Computed values

A surface O atom (bonded to O and 3 Hf; 3.4 Å below the adsorbate-free surface's top heavy atom) beside reacted F2 (split into 2 × F (on Hf)) on hydroxylated monoclinic HfO2(001), with 7.6 bridging OH per nm² (coverage 0.95 per nm²) was studied in r2SCAN on r2SCAN+rVV10 geometries (remark: other products may be lower), where its Bader charge of O (ground state) equals -0.76 e.
B on Ga's site next to Sc on Ga's site in wurtzite GaN [P63mc] (charge +1, Cs symmetry, local vibrational mode: the 7th highest of 8, in a phonon gap) was studied in r²SCAN, where its share of the mode's kinetic energy (on an N 1.49 Å from the defect's B) equals 0.33, its share of the mode's kinetic energy (on the defect's B) equals 0.20, its share of the mode's kinetic energy (on an N 1.53 Å from the defect's B, the higher in share of 2 such) equals 0.13 and its share of the mode's kinetic energy (on an N 1.53 Å from the defect's B, the lower in share of 2 such) equals 0.13.
Si on Ga's site next to a vacancy of As in CuAu-I ordered InGaAs2 [P-4m2] (In and Ga in alternate (001) planes (the real alloy is mostly random), charge 0, atom: In with 3 As at 2.69 to 2.76 Å and 1 In at 2.95 Å, 2.1 Å from the defect) was studied in r²SCAN (remark: the vacancy's electrons may be shared out unevenly), where its Bader charge of In (ground state) equals 0.54 e and its change in the Bader charge of In (from the perfect crystal) equals -0.17 e.
Within PBEsol (partly with r2SCAN force constants) + T-matrix, a titanium atom occupying an aluminum lattice site in AlSb (aluminum antimonide) [F-43m] (charge -1, 2 unpaired electrons) (remark: not checked against measurements; the defect's scattering is probably a little low; a charged defect's resonance can depend on the cell's size; leaves out scattering by the defect's spin or reorientation) is found to have a lowest resonant phonon-scattering frequency (sharp or broad, from the scattering phase shifts) of 1.7 THz.
Within r2SCAN on HSE06 geometries, Ge on Al's site next to Si on Al's site in alpha-Al2O3 [R-3c] (charge +1, spin 1/2, about C1 symmetry, nucleus: Al with 6 O at 1.84 to 2.00 Å, 3.43 Å from the atom with the most spin) (remark: this charge is never the stable one) is found to have a quadrupole coupling eQVzz/h of ²⁷Al of -3.29 MHz and a net spin on the atom (in its Voronoi cell) of 0.003 electrons.
The band of the antisymmetric C-H stretch of CH3 bonded to C (the 3rd highest in wavenumber of 3 such; one mode per cell) at the reacting site after the step ZnEt2 → ZnEt* + Et* on Mo(110) (clean) (1.1 nm² cell) was studied in GGA-PBEsol (remark: the product may have lower forms), where its mean length of the stretching bonds equals 1.107 Å.
One impact of a neutral 25 eV H atom on Cl-terminated Si(100)-(2×1) (one Cl per dimer atom) (incident along the normal, aimed at a point 0.1 Å from the highest Si atom, on a line that passes 0.75 Å from Cl 1.9 Å above the top and 0.10 Å from Si at the top, slab at 0 K, at the moment of the greatest force on the projectile) was studied in r²SCAN (remark: not checked against measurements; one trajectory, not a mean), where its potential energy (relative to the slab at rest and the projectile far away) equals 14.46 eV.
Within rev-vdW-DF2, HCOOH on the Ru(0001) surface at a hexafluoroacetylacetonate precoverage of 1.3 nm⁻² (1.59 nm² cell, hfac: hexafluoroacetylacetonate) (remark: this method missed its lab check on clean surfaces; an adsorbed state may be short-lived) is found to have an adsorption energy (negative if bound) of -1.14 eV.
TiSi₂ (titanium disilicide) [P6₂22] (C40 structure, in shear on (0001) along [-12-10], other stresses relaxed) was studied in RPBE, where its true shear stress (at 1.4% shear strain) equals 1.25 GPa, its true shear stress (at 3.5% shear strain) equals 3.10 GPa, its true shear stress (at 7% shear strain) equals 6.04 GPa, its true shear stress (at 10.5% shear strain) equals 8.53 GPa, its true shear stress (at 14% shear strain) equals 10.4 GPa and its true shear stress (at 17.5% shear strain) equals 11.8 GPa.
Ag3Sn [Pmmn] (D0a structure, axes b < c < a, in shear on (001) along [010], other stresses relaxed) was studied in r²SCAN (remark: this method missed its lab check), where its ideal shear strength (first peak of the true stress) equals 2.47 GPa and its ratio of the ideal strength to the shear modulus equals 0.081.
Within r2SCAN+rVV10, rock salt ZnO with Na on 8.33% of the cation sites and Y on 8.33% of the cation sites (stress-free, one quasi-random Zn40Na4Y4O48 cell) (remark: this method missed its lab check) is found to have an energy relative to the wurtzite phase of 44.1 meV per formula unit.
Within HISS, a technetium atom occupying a silicon lattice site in beta-silicon nitride [P6₃/m] (net spin 0 μB at charge -1 and 1 μB at charge -2) (remark: such values missed their lab check) is found to have a vertical emission energy if radiative (electron capture at charge -1) of 0.57 eV, a vertical photoionization energy (electron release from charge -2) of 2.35 eV, a vertical emission energy if radiative (hole capture at charge -2) of 4.28 eV and a vertical photoionization energy (hole release from charge -1) of 6.06 eV.
Within HSE06 on r2SCAN geometries, an In atom (bonded to 6 O; 3.78 Å from the defect) at an O vacancy with one H 2.3 Å away (charge -1; as H on metal; the missing O was bonded to 2 In and 2 Ga; the metals nearest to the vacant site are In at 1.8 Å, Ga at 2.2 Å, In at 2.4 Å, Ga at 2.4 Å and In at 2.8 Å) in amorphous In-Ga-Zn oxide (In:Ga:Zn = 3:2:1) (remark: such values missed their lab check, which had only other elements; a learned potential made the glass; metals trap two of the electrons, and in HSE06 such forms are almost never as stable as charge +1) is found to have a quadrupole coupling C_Q of ¹¹⁵In of 276 MHz.
A hydrogen–selenium defect pair (Hᵢ–Se_As) in cubic gallium arsenide (in its lowest form at each charge) was studied in HSE, where its change in formation energy at a hydrostatic volume change of -1.5% (charge 0) equals 48 meV, its change in formation energy at a hydrostatic volume change of +1.5% (charge 0) equals -49 meV, its change in formation energy at -2% biaxial strain in the (001) plane in the most favourable orientation (charge 0) equals 72 meV, its change in formation energy at +2% biaxial strain in the (001) plane in the most favourable orientation (charge 0) equals -77 meV, its change in formation energy at -1% strain under uniaxial stress along [110] in the most favourable orientation (charge 0) equals 11 meV and its change in formation energy at +1% strain under uniaxial stress along [110] in the most favourable orientation (charge 0) equals -27 meV.
Within HISS, an iridium atom occupying a zinc lattice site in wurtzite zinc oxide [P6₃mc] (net spin 2 μB at charge +1 and 3 μB at charge 0) (remark: a lower electronic state was found; such values missed their lab check) is found to have a relaxation energy (charge +1, from the geometry of charge 0) of 1.68 eV.
A Zn atom (bonded to 3 O; to 4 O without the defect; 1.72 Å from the defect) at an O vacancy (charge 0; the missing O was bonded to 1 Ga and 2 Zn; nearest metals Ga at 1.5 Å, Zn at 1.6 Å, Zn at 1.7 Å, Zn at 3.5 Å and Zn at 3.6 Å) in a-GaZnO (Ga:Zn = 1:1) was studied in LAK on r2SCAN geometries (remark: such values missed their lab check; a learned potential made the glass), where its quadrupole coupling C_Q of ⁶⁷Zn equals -14.9 MHz.
Within PBE0-D3(BJ)//ωB97X-D3(BJ), the gas-phase dissociative ionization e⁻ + GeCl2(NMe2) → GeCl2 + NMe2⁺ (rearranged) + 2 e⁻ (remark: not checked against measurements) is found to have a thermochemical threshold energy at 0 K of 7.14 eV.
A hafnium–gallium defect pair (Hf_Al–Ga_Al) in wurtzite aluminum nitride (charge 0, spin 1/2, about C1 symmetry, nucleus: Hf with 5 N at 2.02 to 2.94 Å, part of the defect and with the most spin) was studied in DD-PBE0 on HSE06 geometries (remark: hardly checked against measurements for such a metal; the orbital term is left out, and may be large; the isotropic part lacks core polarization), where its isotropic ¹⁷⁷Hf hyperfine coupling a equals 127 MHz and its axial ¹⁷⁷Hf hyperfine coupling b (A∥ = a + 2b) equals 25.5 MHz.
Within optB88-vdW//rev-vdW-DF2, the reaction Ni(tmeda)Cl* + Al(CH3)3Cl* → Ni(tmeda)(CH3)Cl* + Al(CH3)2Cl* on Al-terminated NiAl(100) (tmeda: tetramethylethylenediamine) (remark: this method puts whole depositions too far uphill; a bond is so stretched that an adsorbate may be little more than its pieces) is found to have a reaction energy (each species adsorbed separately) of 0.51 eV.
The reaction O-SiH2Me* + O3 → O-SiH2(OOOMe)* (oxidant's insertion; following O-H* + SiH3Me → O-SiH2Me* + H2; the grafted Si is bonded to one O of the surface) on silanol-terminated SiO₂(101) in the α-cristobalite structure, αOH = 4.9 OH/nm² (single silanols only) (1.63 nm² cell) was studied in r2SCAN+rVV10 (remark: not checked against measurements), where its adsorption energy before reaction (negative if bound) equals -0.33 eV and its reaction energy (from the separated reactants to the product) equals -3.05 eV.
Within RPBE on rescaled r2SCAN geometries (VASP), O in an interstitial site at the intrinsic (111) stacking fault in Au (gold) [Fm-3m] (relative to its lowest site in the bulk) (remark: not checked against measurements) is found to have a site energy (3.0 Å from the fault's middle, beside 4 Au) of -0.015 eV.
Mg on Zr's site next to Y on Zr's site in monoclinic ZrO2 [P21/c] (charge 0, spin 1/2, about C1 symmetry, nucleus: Mg with 6 O at 1.98 to 2.30 Å, part of the defect, 2.3 Å from the atom with the most spin) was studied in r2SCAN on HSE06 geometries (remark: the isotropic part lacks core polarization), where its isotropic ²⁵Mg hyperfine coupling a equals 0.45 MHz and its axial ²⁵Mg hyperfine coupling b (A∥ = a + 2b) equals -0.27 MHz.
Within r2SCAN+rVV10, germanium (100) surface, initially bare with p(2×2) buckled dimers, with 1.6 × 10¹⁴ I atoms/cm² adsorbed (1.28 nm² cell) is found to have a mean Bader charge (added I bonded to 1 Ge) of -0.35 e and a mean I-Ge bond length (added I bonded to 1 Ge) of 2.548 Å.
halite-structured GaN with a cation-site Ca occupancy of 18.8% and compensating nitrogen vacancies making up 6.25% of the N sublattice (stress-free, one quasi-random Ga39Ca9N45 cell) was studied in r2SCAN+rVV10, where its effective coordination number of Ga equals 4.4, its mean bond length of Ga equals 2.030 Å, its effective coordination number of Ca equals 5.5, its mean bond length of Ca equals 2.419 Å, its effective coordination number of N equals 4.2 and its mean bond length of N equals 2.051 Å.